Simulation summary

CuAlPo2 [I-42d] by DFT-HSE06 → calculated least direct gap 0.65 eV
defect chalcopyrite cadmium thiogallate by r2SCAN+rVV10 → calculated least direct gap 2.76 eV [experiment: smallest direct gap 3.25 eV (thiogallate, 300 K, forbidden transition, optical)]
KH4F5 [P4/nbm] by DFT-HSE06 → calculated least direct gap 10.02 eV
Pb2ZnTeO6 [R-3] by DFT-HSE06 → calculated least direct gap 3.50 eV
InIO5 [C2/m] by HSE06+D3 → calculated least direct gap 3.71 eV, density 5.38 g/cm³, energy above competing phases 213 meV/atom
tricadmium silicate [P4/nmm] by DFT-HSE06 → calculated least direct gap 2.54 eV
RbMgInF6 [F-43m] by DFT-HSE06 → calculated least direct gap 7.62 eV
fluorite-type strontium bromide by DFT-HSE06 → calculated least direct gap 5.62 eV